Computed values

At the r2SCAN + T-matrix level, the Cl_C defect in 4H-silicon carbide (polytype: 4H, site: C (hexagonal), charge: +3 e) (remark: not checked against measurements; the defect's scattering is probably a little low; a charged defect's resonance can depend on the cell's size) shows a lowest resonant phonon-scattering frequency (sharp or broad, from the scattering phase shifts) of 7.1 THz.